Calculated properties

compound & case & functional & ZPE-uncorrected overall barrier [eV] \\
\hline
outward C diffusion at Rh(100) & 1.7 C atoms/nm², from the most stable subsurface site within 2.15 Å of the surface to the most stable surface site & r2SCAN+rVV10 on rescaled rev-vdW-DF2 geometries & 0.48 \\